Relaxed structures from a DFT study of a Si vacancy near the interface of SiO2 on Si(111)

They can include metastable forms and reference structures, such as a clean host or a free molecule. Learned potentials proposed many of the starting structures, and made any amorphous part.

A periodic cell (H6O85Si181, charge -4), relaxed in r2SCAN:
272
Lattice="11.5491 0 0 0 13.3358 0 -0.2515 0.7446 30.4363" pbc="T T T"
Si 9.52 3.566 0.602
Si 7.784 13.125 0.576
Si 11.312 13.271 0.602
Si 3.722 6.836 0.746
Si 5.577 10.273 0.75
Si 9.618 11.343 0.745
Si 3.785 0.385 0.786
Si 1.847 3.39 0.776
Si 5.745 3.48 0.844
Si 11.466 7.078 0.8
Si 1.848 10.225 0.758
Si 7.593 6.985 0.893
Si 7.716 2.211 1.378
Si 11.372 2.273 1.409
Si 7.691 9.36 1.351
Si 1.864 12.484 1.425
Si 1.778 5.726 1.482
Si 9.555 5.81 1.483
Si 3.728 9.062 1.523
Si 11.31 9.425 1.475
Si 5.683 12.481 1.504
Si 5.688 5.754 1.56
Si 3.798 2.504 1.747
Si 9.532 12.36 3.527
Si 7.571 9.158 3.728
Si 7.66 2.383 3.77
Si 11.414 2.408 3.793
Si 1.832 5.744 3.846
Si 9.552 5.789 3.836
Si 11.442 9.159 3.813
Si 1.818 12.444 3.804
Si 5.666 5.775 3.898
Si 3.75 9.1 3.868
Si 5.69 12.448 3.859
Si 3.768 2.447 4.04
Si 9.534 1.195 4.552
Si 1.795 1.315 4.642
Si 7.625 4.633 4.575
Si 11.447 4.633 4.614
Si 1.798 7.993 4.593
Si 5.699 8.019 4.625
Si 9.498 8.041 4.572
Si 3.744 11.344 4.624
Si 7.659 11.354 4.582
Si 11.399 11.376 4.597
Si 5.727 1.322 4.661
Si 3.749 4.684 4.712
Si 9.532 1.305 6.929
Si 7.621 4.663 6.943
Si 9.518 8.017 6.948
Si 7.612 11.334 6.946
Si 1.806 1.321 7.005
Si 5.707 1.327 7.01
Si 3.754 4.684 7.044
Si 11.455 4.658 6.972
Si 1.821 7.997 6.954
Si 5.686 8.015 6.982
Si 3.748 11.335 6.988
Si 11.449 11.347 6.955
Si 9.53 3.533 7.73
Si 11.445 6.895 7.741
Si 1.809 10.217 7.746
Si 3.756 0.226 7.778
Si 7.624 0.203 7.772
Si 11.43 0.209 7.791
Si 1.823 3.552 7.779
Si 5.703 3.562 7.757
Si 3.753 6.913 7.773
Si 7.606 6.889 7.757
Si 5.689 10.239 7.764
Si 9.531 10.235 7.761
Si 1.839 3.56 10.131
Si 5.723 3.565 10.103
Si 9.544 3.562 10.089
Si -0.076 6.9 10.107
Si 3.767 6.898 10.121
Si 7.614 6.898 10.128
Si 1.819 10.206 10.103
Si 5.695 10.239 10.125
Si 9.545 10.235 10.129
Si 7.62 13.546 10.125
Si 11.438 13.547 10.149
Si 3.764 13.568 10.148
Si 7.641 2.433 10.883
Si 11.454 2.447 10.889
Si 3.794 2.48 10.882
Si 1.849 5.782 10.903
Si 5.687 5.774 10.902
Si 9.555 5.789 10.876
Si 3.76 9.121 10.875
Si 7.626 9.129 10.912
Si 11.45 9.103 10.937
Si 1.829 12.422 10.88
Si 5.697 12.452 10.928
Si 9.517 12.441 10.962
Si 7.666 2.43 13.233
Si -0.077 2.455 13.233
Si 3.818 2.513 13.231
Si 9.578 5.801 13.228
Si 3.761 9.12 13.215
Si 1.823 12.408 13.227
Si 1.872 5.786 13.266
Si 5.691 5.766 13.264
Si -0.106 9.097 13.32
Si 7.638 9.139 13.277
Si 5.697 12.459 13.296
Si 9.499 12.454 13.34
Si 1.896 1.333 13.824
Si 7.667 4.66 13.93
Si 5.7 8.01 13.931
Si 5.725 1.375 14.01
Si -0.053 4.669 14.008
Si 1.868 8.003 14.037
Si 3.767 11.319 14.009
Si 9.583 1.354 14.109
Si 9.512 7.978 14.126
Si -0.117 11.335 14.059
Si 3.776 4.7 14.16
Si 7.587 11.325 14.174
Si 1.949 1.321 16.108
Si 5.704 8.015 16.248
Si 7.708 4.634 16.251
Si 5.732 1.395 16.355
Si -0.014 4.68 16.356
Si 1.895 8.013 16.393
Si 3.748 11.31 16.355
Si 11.388 11.343 16.418
Si 9.624 1.383 16.504
Si 9.482 7.929 16.53
Si 3.786 4.716 16.6
Si 7.548 11.314 16.597
Si 3.823 13.552 17.013
Si 1.836 3.434 17.113
Si 5.806 3.624 17.147
Si 1.779 10.246 17.082
Si 0.092 13.602 17.051
Si 9.631 3.648 17.236
Si 7.459 6.769 17.15
Si -0.027 6.897 17.152
Si 7.624 13.624 17.165
Si 3.866 7.024 17.287
Si 5.568 10.124 17.262
Si 9.497 10.161 17.288
H 3.78 13.57 18.495
O 0.567 13.777 18.65
O 1.557 2.997 18.712
O 6.92 6.466 18.722
O 1.682 10.277 18.729
O 7.436 0.522 18.805
O 6.11 3.872 18.776
O 9.745 3.867 18.896
O 4.152 7.4 18.911
O 5.267 9.815 18.895
O 9.552 10.01 18.958
Si 1.226 1.636 19.517
Si 0.17 6.791 19.475
Si 6.553 5.169 19.645
Si 4.56 8.685 19.843
H 1.196 5.808 19.898
O 10.254 6.253 20.045
O 0.612 8.251 20.11
Si 1.638 9.52 20.14
Si 9.517 4.802 20.206
O 7.965 11.71 20.19
Si 8.047 13.321 20.176
O 2.571 1.111 20.256
O 9.575 13.8 20.339
Si 8.91 10.412 20.375
O 7.922 4.885 20.463
O 3.164 9.145 20.533
O 0.168 1.93 20.708
O 5.316 5.391 20.696
O 8.007 9.248 21.037
O 5.559 8.448 21.137
O 1.139 10.601 21.232
O 7.265 0.589 21.432
Si 10.69 0.901 21.412
O 10.07 10.734 21.44
O 4.806 1.437 21.531
O 10.11 4.159 21.555
Si 3.205 1.501 21.674
O -0.083 12.905 21.888
Si 6.74 9.133 22.036
Si -0.086 11.293 22
O 2.745 2.996 22.116
Si 5.21 5.53 22.302
Si 6.046 0.903 22.405
O 10.07 1.763 22.65
O 1.441 6.886 22.599
O 6.306 10.58 22.615
O 6.674 6.078 22.695
O 3.98 6.477 22.825
O 2.709 13.805 22.83
Si 10.449 3.336 22.884
H 0.658 7.316 22.948
O 5.126 4.114 23.084
O 0.449 3.453 23.232
O 5.595 12.942 23.222
O 7.186 8.385 23.428
O 6.526 1.98 23.494
Si 2.014 3.417 23.507
O 0.023 10.885 23.547
Si 2.569 6.385 23.652
Si 6.053 11.553 23.876
Si 7.088 6.883 24.017
O 2.454 4.839 24.07
Si 5.969 3.308 24.201
O 9.72 3.964 24.171
Si 2.311 0.731 24.387
O 2.385 2.322 24.636
O 8.482 6.305 24.638
O 0.788 13.616 24.606
O 7.243 4.064 24.806
O 4.824 11.068 24.799
O 7.342 11.748 24.848
H 9.885 13.139 24.815
Si 0.725 10.646 24.968
O 2.308 10.93 24.95
Si 8.67 4.739 25.1
O 5.868 6.644 25.07
O 2.316 7.163 25.062
O 0.58 9.088 25.304
O 3.345 13.281 25.346
O 4.994 3.014 25.446
Si 3.565 11.692 25.6
Si 11.128 13.133 25.582
O 0.015 11.626 26.036
Si 1.442 8.008 26.143
Si 7.522 12.038 26.448
O 9.082 4.638 26.654
Si 5.792 6.396 26.679
O 7.446 13.63 26.725
O 10.992 0.771 26.838
O 8.929 11.422 26.948
Si 5.138 3.4 27.017
O 0.28 7.299 27.033
O 5.905 4.838 27.103
O 4.363 6.867 27.227
O 7.017 7.305 27.174
O 2.48 8.656 27.198
O 6.336 11.322 27.249
O 3.761 11.476 27.187
O 5.973 2.243 27.743
O 3.693 3.466 27.702
O 1.629 1.878 27.805
Si 7.301 1.357 27.95
O 8.543 2.365 27.866
O 10.957 3.2 27.853
Si 0.037 1.709 28.01
Si 9.426 3.706 27.952
Si 3.761 8.12 28.043
O 4.893 9.264 28.035
O 10.617 9.598 27.971
Si 5.019 10.875 28.042
O 9.419 7.263 28.099
Si 10.864 7.987 28.165
Si 9.309 10.545 28.28
Si 7.937 7.862 28.368
O 8.079 9.473 28.443
Si 2.703 2.684 28.717
O 11.238 1.015 29.403
O 9.19 4.456 29.36
O 7.236 13.939 29.356
O 3.374 7.656 29.519
O 9.457 11.539 29.525
O 3.493 1.58 29.605
O 1.929 3.807 29.602
O -0.031 7.723 29.6
O 5.064 11.359 29.556
O 7.224 7.365 29.702
H 1.621 10.925 29.696
H 5.303 4.267 29.801

A periodic cell (H6O85Si181, charge -4), relaxed in r2SCAN:
272
Lattice="11.5491 0 0 0 13.3358 0 -0.2515 0.7446 30.4363" pbc="T T T"
Si 11.11 0.313 0.634
Si 9.553 3.662 0.6
Si 9.307 10.62 0.609
Si 1.727 10.33 0.739
Si 5.497 10.384 0.732
Si 3.788 0.346 0.841
Si 1.962 3.466 0.759
Si 3.745 6.914 0.767
Si 11.507 7.064 0.777
Si 8.626 13.066 0.783
Si 5.815 3.443 0.869
Si 7.568 6.9 0.861
Si 7.492 9.225 1.343
Si 7.84 2.24 1.427
Si 11.458 2.519 1.435
Si 1.683 12.58 1.43
Si 5.867 12.571 1.449
Si 1.831 5.774 1.485
Si 9.575 5.866 1.471
Si 3.65 9.166 1.507
Si 11.269 9.362 1.475
Si 5.668 5.735 1.577
Si 3.845 2.496 1.758
Si 9.408 12.572 3.533
Si 7.547 9.225 3.747
Si 7.649 2.49 3.792
Si 11.413 2.513 3.818
Si 9.537 5.85 3.834
Si 11.38 9.236 3.825
Si 1.743 12.52 3.801
Si 5.636 12.507 3.797
Si 1.819 5.816 3.851
Si 5.648 5.842 3.91
Si 3.698 9.189 3.855
Si 3.76 2.508 4.048
Si 11.299 11.483 4.547
Si 9.515 1.338 4.616
Si 7.604 4.717 4.601
Si 11.436 4.72 4.64
Si 1.759 8.071 4.588
Si 5.649 8.095 4.612
Si 9.463 8.092 4.585
Si 3.691 11.43 4.606
Si 7.595 11.444 4.572
Si 1.776 1.39 4.651
Si 5.719 1.374 4.65
Si 3.731 4.748 4.722
Si 7.573 11.39 6.94
Si 11.389 11.414 6.924
Si 1.782 1.381 7.013
Si 5.684 1.378 7.002
Si 9.512 1.386 6.974
Si 7.598 4.731 6.964
Si 11.434 4.729 6.994
Si 1.786 8.062 6.952
Si 5.653 8.079 6.975
Si 9.484 8.073 6.962
Si 3.704 11.4 6.974
Si 3.732 4.74 7.051
Si 1.76 10.286 7.73
Si 3.731 0.283 7.78
Si 7.598 0.259 7.776
Si 11.407 0.264 7.798
Si 1.8 3.61 7.789
Si 5.68 3.612 7.759
Si 9.508 3.609 7.759
Si 3.721 6.972 7.769
Si 7.569 6.952 7.77
Si 11.417 6.959 7.757
Si 5.646 10.3 7.758
Si 9.491 10.293 7.764
Si 7.595 0.249 10.129
Si 1.818 3.604 10.139
Si 5.7 3.605 10.107
Si 9.522 3.611 10.111
Si 3.742 6.943 10.12
Si 7.585 6.943 10.14
Si 11.449 6.946 10.121
Si 1.784 10.25 10.097
Si 5.663 10.28 10.123
Si 9.515 10.275 10.133
Si 11.416 0.249 10.155
Si 3.74 0.273 10.152
Si 3.772 2.519 10.887
Si 7.618 2.471 10.889
Si 11.434 2.485 10.893
Si 1.828 5.825 10.912
Si 5.659 5.813 10.909
Si 9.529 5.835 10.89
Si 11.422 9.146 10.948
Si 3.73 9.163 10.878
Si 7.594 9.17 10.919
Si 1.806 12.46 10.886
Si 5.672 12.488 10.932
Si 9.493 12.479 10.967
Si -0.093 2.476 13.237
Si 3.801 2.536 13.237
Si 7.648 2.454 13.24
Si 9.558 5.824 13.24
Si 3.742 9.14 13.223
Si 1.803 12.428 13.234
Si 1.858 5.81 13.277
Si 5.669 5.787 13.275
Si 11.42 9.118 13.332
Si 7.614 9.156 13.286
Si 5.677 12.475 13.3
Si 9.477 12.474 13.344
Si 1.88 1.353 13.83
Si 7.647 4.683 13.942
Si 5.707 1.391 14.007
Si -0.069 4.689 14.012
Si 5.68 8.026 13.954
Si 3.746 11.337 14.017
Si 9.567 1.373 14.11
Si 1.849 8.025 14.051
Si 9.487 7.995 14.142
Si 11.41 11.353 14.066
Si 3.758 4.716 14.18
Si 7.567 11.338 14.181
Si 1.936 1.321 16.114
Si 5.72 1.386 16.348
Si 7.693 4.631 16.263
Si 5.689 8.004 16.279
Si -0.025 4.682 16.359
Si 1.881 8.015 16.41
Si 3.73 11.31 16.364
Si 11.366 11.336 16.424
Si 9.615 1.38 16.502
Si 9.454 7.915 16.547
Si 3.775 4.707 16.627
Si 7.535 11.3 16.603
Si 3.811 13.552 17.017
Si 1.816 3.428 17.131
Si 1.76 10.25 17.095
Si 0.081 13.592 17.05
Si 7.615 13.611 17.147
Si 5.8 3.603 17.156
Si 9.624 3.643 17.237
Si 7.431 6.745 17.205
Si -0.045 6.896 17.156
Si 3.848 7.015 17.314
Si 5.547 10.12 17.275
Si 9.483 10.142 17.305
H 3.776 13.58 18.498
O 0.567 13.754 18.646
O 1.518 2.985 18.726
O 1.65 10.294 18.742
O 7.429 0.491 18.788
O 6.131 3.804 18.785
O 6.891 6.4 18.774
O 9.754 3.855 18.895
O 4.137 7.387 18.941
O 5.235 9.815 18.907
O 9.549 9.961 18.974
Si 1.207 1.614 19.525
Si 0.143 6.795 19.478
Si 6.556 5.082 19.689
H 1.168 5.816 19.915
Si 4.529 8.687 19.86
O 10.223 6.254 20.035
O 0.577 8.259 20.108
Si 1.602 9.527 20.148
O 7.932 11.644 20.148
Si 8.034 13.253 20.145
Si 9.535 4.782 20.212
O 2.564 1.109 20.256
O 9.57 13.709 20.317
Si 8.888 10.362 20.385
O 7.94 4.816 20.495
O 3.128 9.149 20.537
O 0.139 1.873 20.713
O 5.319 5.216 20.759
O 7.993 9.194 21.059
O 5.52 8.463 21.158
O 1.098 10.598 21.247
Si 10.645 0.858 21.412
O 7.247 13.848 21.397
O 4.815 1.464 21.518
O 10.204 4.162 21.539
O 10.028 10.715 21.463
Si 3.212 1.51 21.665
Si -0.128 11.267 22.035
O -0.135 12.882 21.957
O 2.751 3.011 22.099
Si 6.716 9.118 22.055
Si 6.054 0.892 22.372
Si 5.199 5.402 22.365
O 9.965 1.752 22.594
O 1.46 6.971 22.586
O 6.365 10.595 22.623
O 6.653 6.002 22.71
O 3.965 6.377 22.81
O 2.721 13.816 22.826
Si 10.448 3.291 22.863
H 0.702 7.433 22.947
O 5.553 12.95 23.195
O 0.441 3.221 23.26
O 5.098 4.054 23.276
O 6.619 1.966 23.422
O 7.088 8.341 23.449
Si 2.005 3.374 23.5
Si 2.551 6.37 23.625
O -0.009 10.825 23.575
Si 6.056 11.581 23.862
O 2.302 4.84 24.029
Si 7.042 6.83 24.027
O 9.758 3.995 24.131
Si 6.051 3.198 24.278
Si 2.366 0.734 24.396
O 2.497 2.327 24.634
O 8.472 6.307 24.605
O 0.84 13.647 24.651
O 7.305 4.023 24.83
O 4.842 11.035 24.769
O 7.315 11.864 24.848
H 9.944 13.134 24.83
O 2.32 10.917 24.894
O 2.379 7.14 25.047
Si 0.742 10.615 24.979
Si 8.713 4.754 25.079
O 5.838 6.533 25.09
O 0.631 9.057 25.341
O 3.389 13.25 25.337
O 5.235 2.69 25.571
Si 3.58 11.655 25.567
Si 11.18 13.136 25.609
Si 1.501 7.953 26.142
O 0.071 11.622 26.05
Si 7.543 12.034 26.456
O 9.17 4.72 26.621
Si 5.804 6.212 26.692
O 8.939 11.295 26.816
O 11.01 0.756 26.877
O 7.579 13.577 26.902
O 0.359 7.182 27.012
Si 5.274 3.163 27.133
O 5.924 4.659 27.115
O 7.113 7.006 27.15
O 3.763 11.402 27.148
O 2.547 8.58 27.197
O 6.353 11.31 27.249
O 4.432 6.76 27.311
O 8.607 2.448 27.725
O 3.784 3.274 27.704
O 1.634 1.846 27.846
O 11.028 3.269 27.779
O 10.62 9.431 27.776
Si 9.494 3.77 27.909
Si 0.034 1.759 28.009
O 6.1 2.1 28.026
Si 3.832 8.064 28.049
O 4.958 9.217 27.995
Si 5.027 10.833 28.013
Si 7.535 1.321 28.131
Si 10.92 7.861 28.125
Si 9.281 10.315 28.063
O 9.496 7.098 28.162
O 8.053 9.26 28.18
Si 7.982 7.655 28.317
Si 2.736 2.624 28.745
O 9.238 4.459 29.346
O 11.141 1.171 29.423
O 9.373 11.173 29.405
O 3.423 7.686 29.541
O 5.016 11.35 29.518
O 7.861 13.994 29.549
O 2.016 3.82 29.588
O 0.033 7.751 29.577
O 3.47 1.514 29.658
O 7.233 7.284 29.673
H 1.498 11.02 29.679
H 5.353 4.259 29.829

A periodic cell (H6O85Si181, charge -3, net moment 1 μB), relaxed in r2SCAN:
272
Lattice="11.5491 0 0 0 13.3358 0 -0.2515 0.7446 30.4363" pbc="T T T"
Si 9.521 3.612 0.595
Si 9.603 10.699 0.642
Si 7.92 13.347 0.649
Si 11.046 0.019 0.713
Si 1.847 10.281 0.744
Si 5.62 10.347 0.725
Si 3.767 0.358 0.817
Si 1.88 3.385 0.766
Si 5.709 3.554 0.845
Si 3.743 6.911 0.766
Si 0 6.981 0.767
Si 7.631 6.946 0.88
Si 7.676 9.299 1.347
Si 7.682 2.351 1.399
Si 11.374 2.352 1.419
Si 1.739 12.533 1.424
Si 1.85 5.704 1.48
Si 9.6 5.82 1.482
Si 3.753 9.15 1.525
Si 11.409 9.259 1.466
Si 5.77 12.551 1.488
Si 5.686 5.811 1.574
Si 3.807 2.497 1.752
Si 9.56 12.502 3.535
Si 7.623 9.218 3.748
Si 7.671 2.451 3.789
Si 11.428 2.468 3.803
Si 1.855 5.783 3.846
Si 9.579 5.821 3.839
Si 11.462 9.199 3.822
Si 1.816 12.485 3.8
Si 5.721 12.49 3.845
Si 5.688 5.83 3.909
Si 3.77 9.16 3.869
Si 3.782 2.486 4.043
Si 9.548 1.278 4.599
Si 1.804 1.359 4.64
Si 7.642 4.687 4.59
Si 11.474 4.68 4.629
Si 1.825 8.037 4.592
Si 5.724 8.079 4.616
Si 9.531 8.069 4.578
Si 3.761 11.403 4.612
Si 7.706 11.433 4.572
Si 11.393 11.435 4.588
Si 5.744 1.365 4.66
Si 3.771 4.727 4.715
Si 7.632 11.374 6.937
Si 11.468 11.38 6.945
Si 1.822 1.36 7.003
Si 5.726 1.364 7.008
Si 9.549 1.371 6.957
Si 3.775 4.722 7.046
Si 7.64 4.71 6.955
Si 11.476 4.703 6.984
Si 1.846 8.039 6.954
Si 5.712 8.064 6.978
Si 9.541 8.055 6.955
Si 3.768 11.381 6.98
Si 11.47 6.937 7.749
Si 1.83 10.261 7.745
Si 7.643 0.242 7.773
Si 11.446 0.246 7.788
Si 3.772 0.268 7.779
Si 1.842 3.59 7.783
Si 5.722 3.598 7.76
Si 9.548 3.589 7.755
Si 7.625 6.934 7.764
Si 3.777 6.954 7.769
Si 5.707 10.285 7.764
Si 9.549 10.275 7.761
Si 1.852 3.594 10.133
Si 5.734 3.597 10.107
Si 9.555 3.605 10.105
Si -0.06 6.937 10.114
Si 3.783 6.936 10.12
Si 7.628 6.935 10.135
Si 1.835 10.242 10.104
Si 5.705 10.272 10.126
Si 9.557 10.267 10.13
Si 7.632 13.578 10.125
Si 11.452 13.58 10.147
Si 3.777 0.265 10.15
Si -0.085 2.481 10.892
Si 3.803 2.513 10.889
Si 7.651 2.465 10.889
Si 1.865 5.817 10.909
Si 5.697 5.808 10.91
Si 9.568 5.829 10.89
Si -0.085 9.141 10.944
Si 3.772 9.156 10.886
Si 7.635 9.165 10.919
Si 1.84 12.457 10.888
Si 5.708 12.484 10.935
Si 9.528 12.475 10.965
Si -0.072 2.482 13.236
Si 3.823 2.538 13.238
Si 7.67 2.458 13.239
Si 9.588 5.83 13.239
Si 3.768 9.148 13.226
Si 1.831 12.436 13.236
Si 1.883 5.813 13.274
Si 5.695 5.793 13.273
Si -0.097 9.126 13.326
Si 7.644 9.164 13.284
Si 5.706 12.482 13.303
Si 9.506 12.48 13.342
Si 1.898 1.361 13.842
Si 7.672 4.69 13.938
Si 5.727 1.399 14.019
Si -0.045 4.696 14.021
Si 5.704 8.037 13.951
Si 3.772 11.348 14.026
Si 9.585 1.38 14.116
Si 1.873 8.03 14.052
Si 9.517 8.006 14.137
Si -0.115 11.362 14.072
Si 3.779 4.723 14.179
Si 7.594 11.348 14.188
Si 1.943 1.338 16.126
Si 7.704 4.653 16.256
Si 5.702 8.031 16.27
Si 5.73 1.407 16.362
Si -0.011 4.701 16.371
Si 1.893 8.03 16.409
Si 3.746 11.332 16.374
Si 11.381 11.355 16.433
Si 9.621 1.399 16.51
Si 9.48 7.939 16.537
Si 3.783 4.726 16.626
Si 7.552 11.322 16.613
Si 3.816 13.574 17.032
Si 1.827 3.445 17.148
Si 1.775 10.266 17.099
Si 0.085 13.613 17.067
Si 5.81 3.632 17.158
Si 9.628 3.667 17.239
Si 7.454 6.78 17.173
Si -0.03 6.917 17.168
Si 7.623 13.635 17.168
Si 3.861 7.038 17.308
Si 5.563 10.142 17.282
Si 9.496 10.159 17.315
H 3.774 13.606 18.513
O 1.539 2.996 18.739
O 6.915 6.46 18.737
O 1.665 10.301 18.742
O 0.56 13.78 18.66
O 7.437 0.523 18.803
O 6.14 3.862 18.779
O 9.742 3.892 18.891
O 4.142 7.417 18.927
O 5.252 9.833 18.908
O 9.55 9.957 18.976
Si 1.211 1.632 19.548
Si 0.164 6.815 19.494
Si 6.563 5.157 19.663
H 1.195 5.832 19.904
Si 4.544 8.705 19.861
O 10.246 6.275 20.046
O 0.6 8.276 20.124
O 7.965 11.674 20.133
Si 9.527 4.816 20.213
Si 1.621 9.547 20.157
Si 8.036 13.284 20.166
O 2.553 1.104 20.283
Si 8.902 10.383 20.39
O 9.558 13.774 20.354
O 7.933 4.887 20.482
O 3.147 9.169 20.542
O 0.143 1.911 20.728
O 5.317 5.35 20.702
O 5.537 8.465 21.148
O 7.994 9.235 21.076
O 1.123 10.631 21.242
Si 10.657 0.893 21.438
O 7.217 13.836 21.412
O 10.155 4.163 21.536
O 10.053 10.732 21.451
O 4.781 1.44 21.559
Si 3.18 1.489 21.71
O -0.123 12.904 21.946
Si -0.108 11.29 22.031
O 2.714 2.983 22.147
Si 6.709 9.148 22.06
Si 5.196 5.498 22.309
Si 6.043 0.903 22.402
O 10.022 1.775 22.649
O 1.403 6.856 22.616
O 6.294 10.62 22.596
O 6.644 6.084 22.703
O 3.949 6.44 22.784
Si 10.428 3.341 22.883
O 2.671 13.794 22.861
H 0.639 7.301 22.988
O 5.116 4.101 23.124
O 0.419 3.422 23.279
O 5.567 12.985 23.272
O 6.619 2.015 23.407
Si 1.987 3.397 23.543
O 7.09 8.4 23.469
Si 2.561 6.359 23.641
O 0.01 10.844 23.566
Si 6.034 11.575 23.873
Si 7.021 6.886 24.04
O 9.668 4.006 24.126
O 2.435 4.822 24.09
Si 5.996 3.267 24.196
Si 2.284 0.715 24.425
O 8.428 6.33 24.646
O 2.362 2.306 24.673
O 0.762 13.61 24.675
O 4.816 11.058 24.79
O 7.332 11.768 24.828
H 9.88 13.069 24.828
O 7.218 4.068 24.855
O 2.383 7.159 25.044
Si 0.725 10.594 24.982
O 2.305 10.894 24.95
Si 8.648 4.766 25.097
O 5.799 6.604 25.087
O 0.594 9.03 25.306
O 5.03 2.809 25.399
O 3.321 13.255 25.371
Si 3.555 11.666 25.601
Si 11.104 13.074 25.626
Si 1.478 7.955 26.13
O 0.023 11.569 26.059
Si 7.539 12.005 26.429
O 9.135 4.678 26.63
Si 5.724 6.246 26.68
O 8.943 11.319 26.847
O 7.509 13.577 26.786
O 10.902 0.665 26.911
Si 5.05 3.206 26.976
O 0.346 7.162 26.991
O 5.739 4.678 27.06
O 7.046 6.981 27.201
O 2.489 8.621 27.202
O 6.36 11.286 27.237
O 3.771 11.438 27.184
O 4.355 6.808 27.289
O 3.568 3.239 27.587
O 5.883 2.087 27.774
O 8.424 2.464 27.751
O 10.627 9.413 27.791
O 10.902 3.13 27.868
Si 9.4 3.724 27.928
Si 7.304 1.343 27.967
O 1.497 1.7 28.001
O 4.921 9.231 28.015
Si 5.038 10.843 28.022
Si -0.109 1.613 28.103
O 9.47 7.087 28.11
Si 10.905 7.832 28.109
Si 3.774 8.101 28.051
Si 9.303 10.323 28.082
O 8.064 9.27 28.186
Si 7.969 7.662 28.313
Si 2.641 2.578 28.738
O 9.174 4.452 29.351
O 9.446 11.195 29.412
O 7.399 14.015 29.419
O 10.928 0.977 29.482
O 3.383 7.703 29.545
O 5.092 11.353 29.531
O 3.502 1.544 29.64
O 1.956 3.783 29.594
O 0.013 7.673 29.559
O 7.272 7.314 29.702
H 1.629 10.971 29.684
H 5.28 4.33 29.798
